| Formula | Space group | System | Theory | Remark | Result |
|---|---|---|---|---|---|
| Re (rhenium) | P6$_3$/mmc, #194 | free-standing (0001) slab, 1.34 nm thick,, 6 atomic layers, 300 K, current along [1-100] | PBEsol on rescaled r2SCAN geometries | not checked against measurements | ballistic conductance per width 20.8 G₀/nm; ballistic conductance per cross-sectional area 1.21 ×10¹⁵ S/m²; ratio to the bulk's ballistic conductance per area 1.04; ratio to the bulk's conductivity (at the same constant relaxation time) 1.14 |
| Os$_2$Al$_3$ | I4/mmm, #139 | free-standing (110) slab, 1.1 nm thick,, 5 atomic layers, 300 K, current along [1-10] | PBEsol on rescaled r2SCAN geometries | not checked against measurements | ballistic conductance per width (Fermi level shifted by -0.2 eV) 7.50 G₀/nm; ballistic conductance per width (Fermi level shifted by -0.1 eV) 8.74 G₀/nm; ballistic conductance per width (Fermi level shifted by +0.1 eV) 6.91 G₀/nm; ballistic conductance per width (Fermi level shifted by +0.2 eV) 5.87 G₀/nm |
| Ni$_2$Al$_3$ | P$\bar{3}$m1, #164 | free-standing (11$\bar{2}$0) slab, 1.4 nm thick,, 7 atomic layers, 300 K, current along [0001] | r2SCAN | not checked against measurements | ballistic conductance per width (Fermi level shifted by -0.2 eV) 10.5 G₀/nm; ballistic conductance per width (Fermi level shifted by -0.1 eV) 10.2 G₀/nm; ballistic conductance per width (Fermi level shifted by +0.1 eV) 9.70 G₀/nm; ballistic conductance per width (Fermi level shifted by +0.2 eV) 9.32 G₀/nm |
| PtAl | P213 | free-standing 3.1 nm thick (110) film, 54 atomic layers, both faces Al-terminated and cut 0.65 Å above the next Al/Pt layer, 300 K, current along [001] | PBEsol on rescaled r2SCAN geometries | not checked against measurements | ballistic conductance per width (Fermi level shifted by -0.2 eV) 11.5 G₀/nm; ballistic conductance per width (Fermi level shifted by -0.1 eV) 9.69 G₀/nm; ballistic conductance per width (Fermi level shifted by +0.1 eV) 9.47 G₀/nm; ballistic conductance per width (Fermi level shifted by +0.2 eV) 8.78 G₀/nm |
| Pt2Al3 | P-3m1 | free-standing 2.08 nm thick (0001) film, 20 atomic layers, both faces Al-terminated and cut 0.97 Å above the next Pt layer, 300 K, current along [1-100] | PBEsol + non-self-consistent spin-orbit coupling on rescaled r2SCAN geometries | not checked against measurements | ballistic conductance per width 12.2 G₀/nm; ballistic conductance per cross-sectional area 0.457 ×10¹⁵ S/m²; ratio to the bulk's ballistic conductance per area 0.963; ratio to the bulk's conductivity (at the same constant relaxation time) 0.928 |
| AuAl$_2$ (purple plague) | Fm$\bar{3}$m, #225 | free-standing (100) slab, 0.8 nm thick,, 5 atomic layers, both faces Al-terminated, 300 K, current along [011] | PBEsol + non-self-consistent spin-orbit coupling on rescaled r2SCAN geometries | not checked against measurements | ballistic conductance per width 7.56 G₀/nm; ballistic conductance per cross-sectional area 0.732 ×10¹⁵ S/m²; ratio to the bulk's ballistic conductance per area 1.10; ratio to the bulk's conductivity (at the same constant relaxation time) 0.721 |
| TaN (tantalum nitride) | Fm$\bar{3}$m, #225 | free-standing (100) slab, 0.88 nm thick,, 4 atomic layers, 300 K, current along [011] | RPBE on rescaled r2SCAN geometries | not checked against measurements | ballistic conductance per width (Fermi level shifted by -0.2 eV) 16.5 G₀/nm; ballistic conductance per width (Fermi level shifted by -0.1 eV) 16.7 G₀/nm; ballistic conductance per width (Fermi level shifted by +0.1 eV) 17.3 G₀/nm; ballistic conductance per width (Fermi level shifted by +0.2 eV) 17.6 G₀/nm |
| Ta$_2$Si (ditantalum silicide) | I4/mcm, #140 | free-standing (110) slab, 1.6 nm thick,, 15 atomic layers, both faces Ta-terminated and cut 0.75 Å above the next Si layer, 300 K, current along [001] | r2SCAN | not checked against measurements | ballistic conductance per width (Fermi level shifted by -0.2 eV) 11.6 G₀/nm; ballistic conductance per width (Fermi level shifted by -0.1 eV) 13.2 G₀/nm; ballistic conductance per width (Fermi level shifted by +0.1 eV) 11.1 G₀/nm; ballistic conductance per width (Fermi level shifted by +0.2 eV) 9.97 G₀/nm |
| CuAl$_2$ (copper dialuminide) | I4/mcm, #140 | free-standing (101) slab, 1.12 nm thick,, 18 atomic layers, both faces Al-terminated and cut 0.34 Å above the next Cu layer, with 4.3 O atoms/nm² adsorbed in an ordered layer on the top face, 300 K, current along [010] | RPBE on rescaled r2SCAN geometries | not checked against measurements | ballistic conductance per width (Fermi level shifted by -0.2 eV) 6.92 G₀/nm; ballistic conductance per width (Fermi level shifted by -0.1 eV) 7.36 G₀/nm; ballistic conductance per width (Fermi level shifted by +0.1 eV) 7.47 G₀/nm; ballistic conductance per width (Fermi level shifted by +0.2 eV) 7.26 G₀/nm |
| W$_2$N (ditungsten nitride) | I4$_1$/amd, #141 | free-standing (101) slab, 1.13 nm thick,, 18 atomic layers, both faces W-terminated and cut 0.94 Å above the next N/W layer, 300 K, current along [1-1-1] | RPBE on rescaled r2SCAN geometries | not checked against measurements; functionals differ widely on its moments | ballistic conductance per width (Fermi level shifted by -0.2 eV) 5.47 G₀/nm; ballistic conductance per width (Fermi level shifted by -0.1 eV) 6.10 G₀/nm; ballistic conductance per width (Fermi level shifted by +0.1 eV) 5.85 G₀/nm; ballistic conductance per width (Fermi level shifted by +0.2 eV) 5.52 G₀/nm |
| Al$_3$Ti (titanium trialuminide) | I4/mmm, #139 | free-standing (101) slab, 1.83 nm thick,, D022 structure, 21 atomic layers, both faces Al-terminated and cut 0.87 Å above the next Al layer, 300 K, current along [010] | r2SCAN | not checked against measurements | ballistic conductance per width 10.1 G₀/nm; ballistic conductance per cross-sectional area 0.427 ×10¹⁵ S/m²; ratio to the bulk's ballistic conductance per area 0.775; ratio to the bulk's conductivity (at the same constant relaxation time) 0.633 |
| IrSi (iridium monosilicide) | Pnma, #62 | free-standing (101) slab, 0.83 nm thick,, 12 atomic layers, both faces Ir-terminated and cut 0.21 Å above the next Si layer, 300 K, current along [10-1] | PBEsol + non-self-consistent spin-orbit coupling on rescaled r2SCAN geometries | not checked against measurements; functionals differ widely on its moments | ballistic conductance per width 3.83 G₀/nm; ballistic conductance per cross-sectional area 0.358 ×10¹⁵ S/m²; ratio to the bulk's ballistic conductance per area 1.36; ratio to the bulk's conductivity (at the same constant relaxation time) 1.14 |
| OsSi (osmium monosilicide) | Pm$\bar{3}$m, #221 | free-standing (111) slab, 1.1 nm thick,, 13 atomic layers, both faces Si-terminated, 300 K, current along [10-1] | PBEsol + non-self-consistent spin-orbit coupling on rescaled r2SCAN geometries | not checked against measurements | ballistic conductance per width 7.64 G₀/nm; ballistic conductance per cross-sectional area 0.537 ×10¹⁵ S/m²; ratio to the bulk's ballistic conductance per area 1.57; ratio to the bulk's conductivity (at the same constant relaxation time) 1.07 |
| Ru$_2$Al$_3$ | I4/mmm, #139 | free-standing (101) slab, 0.66 nm thick,, 11 atomic layers, both faces Al-terminated and cut 0.58 Å above the next Al layer, 300 K, current along [1-1-1] | r2SCAN | not checked against measurements | ballistic conductance per width (Fermi level shifted by -0.2 eV) 3.48 G₀/nm; ballistic conductance per width (Fermi level shifted by -0.1 eV) 3.40 G₀/nm; ballistic conductance per width (Fermi level shifted by +0.1 eV) 3.08 G₀/nm; ballistic conductance per width (Fermi level shifted by +0.2 eV) 2.77 G₀/nm |
| TiSi2 | Fddd | free-standing 0.87 nm thick (111) film, with a the shortest axis and c the longest, 14 atomic layers, both faces Si-terminated and cut 0.28 Å above the next Si layer, with 4.4 N atoms/nm² adsorbed in an ordered layer on the top face, 300 K, current along [10-1] | RPBE on rescaled r2SCAN geometries | not checked against measurements | ballistic conductance per width 4.00 G₀/nm; ballistic conductance per cross-sectional area 0.354 ×10¹⁵ S/m²; ratio to the bulk's ballistic conductance per area 0.614; ratio to the bulk's conductivity (at the same constant relaxation time) 0.250 |
| Ru (ruthenium) | P6$_3$/mmc, #194 | free-standing (10$\bar{1}$0) slab, 1.17 nm thick,, 10 atomic layers, both faces Ru-terminated and cut 0.78 Å above the next layer, with 8.7 H atoms/nm² adsorbed in an ordered layer on the top face, 300 K, current along [0001] | PBEsol on rescaled r2SCAN geometries | not checked against measurements; functionals differ widely on its moments | ballistic conductance per width 14.5 G₀/nm; ballistic conductance per cross-sectional area 0.963 ×10¹⁵ S/m²; ratio to the bulk's ballistic conductance per area 0.569; ratio to the bulk's conductivity (at the same constant relaxation time) 0.314; share of the ballistic conductance in the majority spin channel 52 %; ratio to the clean film's ballistic conductance (along the same crystal direction) 0.843 |